First-principles data

| Crystal | Space group | Method | Remark | Result | measured |
|---|---|---|---|---|---|
| MgSbAsO$_{6}$ | #163 | DFT-r2SCAN | - | pressure coefficient of the band gap dE_g/dP 39.9 meV/GPa; theoretical hydrostatic deformation potential of the gap (dE_g/dlnV) -5.09 eV; theoretical direct band gap deformation potential ∂E$_{g}$,dir/∂ln V -4.95 eV; B 127 GPa | - |
| Sc$_{3}$RhGa$_{2}$AlSn$_{2}$ | #38 | DFT-r2SCAN | - | partial DOS of Sn 5p states at E$_{F}$ per eV and Sn atom 0.086 | - |
| BaTiSe$_{3}$ (barium titanium selenide) | #20 | r2SCAN+rVV10 | - | interband transition threshold 0.36 eV; solar absorptance of an opaque sample 67 %; luminous transmittance of a 10 nm thick film 46 %; spectral extent of optical hyperbolicity 0.00 eV; mean interband ε″ (800–2500 nm) 6.6 | - |
| Fe(SO$_{4}$)$_{2}$ | #146 | r2SCAN+U shifted to the HSE06 gap | - | theoretical absorption onset energy minus bandgap 0.01 eV; E$_{onset}$ (direct absorption, α = 10/μm) 0.79 eV; direct optical absorption coefficient α at λ = 589 nm 0.59 per μm; ideal solar cell efficiency for a 0.5 μm thick absorber with direct absorption only 21.7 % | - |
| LiMo$_{6}$Cl$_{13}$ | #2 | r2SCAN+U | - | Bader partial charge averaged over Li sites 0.91 e; Bader partial charge averaged over Mo sites 1.13 e; Bader partial charge averaged over Cl sites -0.59 e | - |
| AgFe(SeO$_{4}$)$_{2}$ | #12 | r2SCAN+U | - | occupation n_4d per Ag atom 9.9; occupied Ag 4d band center relative to the valence band maximum -0.93 eV; occupation n_3d per Fe atom 5.6; occupied Fe 3d band center relative to the valence band maximum -6.94 eV; occupation n_4p per Se atom 1.4; occupied Se 4p band center relative to the valence band maximum -6.72 eV | - |
| Ca$_{2}$MgBr$_{6}$ | #12 | r2SCAN+rVV10 | - | electron effective mass along the b axis 0.35 m_e; effective mass of electrons at an angle of 21° to [101] 0.41 m_e; effective mass of electrons at an angle of 2° to [10$\bar{1}$] 0.55 m_e | - |
| Mg$_{5}$HfIn$_{6}$ | #71 | DFT-r2SCAN | - | ρλ product along the least favorable axis 16.7 ×10⁻¹⁶ Ω m² | - |
| Ni2CoSbO6 | P1 | r2SCAN+U | - | effective mass of electrons at an angle of 7° to [110] 6.7 m_e; effective mass of electrons at an angle of 7° to [1$\bar{1}$0] 18 m_e | - |
| Ga2Te2ICl | Cm | r2SCAN+rVV10 | - | hole effective mass along b 0.31 m_e; m$_{h}$ at 30° to the (001) plane normal 1.8 m_e; hole effective mass m$_{h}$* at 8° to the [10$\bar{1}$] axis 2.9 m_e | - |
| Cs2Sc2HfS6 | C2/m | DFT-HSE06 | - | theoretical smallest valence-to-conduction band separation at the same k-point 3.17 eV; bandgap calculated with spin–orbit coupling (SOC) 2.53 eV; theoretical minimum vertical band gap in the presence of SOC 3.16 eV | - |
| Ga$_{2}$SeS$_{2}$ | #44 | DFT-r2SCAN | - | elastic stiffness constant C$_{11}$ 116 GPa; elastic stiffness constant C$_{12}$ 4.0 GPa; elastic stiffness constant C$_{13}$ 21.0 GPa; elastic stiffness constant C$_{22}$ 68.4 GPa; elastic stiffness constant C$_{23}$ 23.5 GPa; elastic stiffness constant C$_{33}$ 51.5 GPa | - |
| TiVO$_{4}$ | #14 | r2SCAN+U | - | m$_{e}$* (DOS) 3.9 m_e; conduction band effective density of states N$_{c}$ at room temperature 2e+20 per cm³; energy of the next same-spin conduction band above the lowest conduction band 0.00 eV; energy offset to the CBM of the other spin channel 0.80 eV; m$_{h}$* 9.9 m_e; m$_{h}$* (DOS) 8.4 m_e | - |
| TlTm$_{2}$CuS$_{4}$ | #63 | DFT-HSE06 | 4f levels left out | theoretical band gap 1.74 eV | - |
| SrCoF$_{6}$ | #12 | r2SCAN+U | - | mean atoms-in-molecules (AIM) basin volume for Sr 16.1 Å3; mean atoms-in-molecules (AIM) basin volume for Co 6.1 Å3; mean atoms-in-molecules (AIM) basin volume for F 12.5 Å3 | - |
| Cu$_{2}$(OH)$_{3}$Cl (tribasic copper chloride) | #12 | DFT-r2SCAN | - | formation energy from the elements -0.91 eV/atom | Cu4Cl2(OH)6 (atacamite, Pnma): formation enthalpy = -396.2 kcal/mol |
| C$_{10}$H$_{9}$O$_{3}$N$_{2}$Cl·H$_{2}$O | #1 | r2SCAN+rVV10 | - | mean atoms-in-molecules (AIM) basin volume for C 9.0 Å3; mean atoms-in-molecules (AIM) basin volume for H 4.8 Å3; mean atoms-in-molecules (AIM) basin volume for O 16.7 Å3; mean atoms-in-molecules (AIM) basin volume for N 12.1 Å3; mean atoms-in-molecules (AIM) basin volume for Cl 28.5 Å3 | - |
| CaLaNi6Pd2B2 | P6/mmm | DFT-r2SCAN | - | optical reflectivity R at 450 nm 55 %; optical reflectivity R at 550 nm 57 %; optical reflectivity R at 633 nm 53 %; optical reflectivity R at 650 nm 52 % | - |
| orthorhombic copper germanium selenide | - | DFT-r2SCAN | - | λ at the reflectance dip 610 nm; reflectance at the dip minimum 26 % | - |
| AgIn2AsTe2 | I-4m2 | r2SCAN+rVV10 | - | pressure coefficient of the band gap dE_g/dP 60.8 meV/GPa; theoretical hydrostatic deformation potential of the gap (dE_g/dlnV) -2.99 eV; theoretical direct band gap deformation potential ∂E$_{g}$,dir/∂ln V -2.99 eV; B 49.2 GPa | - |
| Co2Ge3 | C2/c | DFT-r2SCAN | - | partial DOS of Co 3d states at E$_{F}$ per eV and Co atom 0.56; partial DOS of Ge 4s states at E$_{F}$ per eV and Ge atom 0.027; partial DOS of Ge 4p states at E$_{F}$ per eV and Ge atom 0.16 | - |
| Ca$_{2}$Fe$_{2}$O$_{7}$ | #74 | r2SCAN+U | - | formation energy from the elements -1.89 eV/atom | - |
| BaCaRh$_{2}$N$_{2}$ | #115 | DFT-r2SCAN | - | occupation n_5p per Ba atom 6.0; Ba 5p-band center vs. E$_{F}$ (occupied states) -13.02 eV; occupation n_4d per Rh atom 8.0; Rh 4d-band center vs. E$_{F}$ (occupied states) -2.33 eV; occupation n_2p per N atom 4.2; N 2p-band center vs. E$_{F}$ (occupied states) -4.08 eV | - |
| HfNiAu | Cmcm | DFT-r2SCAN | - | optical absorption per unit volume of a small spherical particle in water between 400 and 700 nm 7.9 μm²/μm³; optical absorption per unit volume of a small spherical particle in water between 700 and 1350 nm 5.8 μm²/μm³ | - |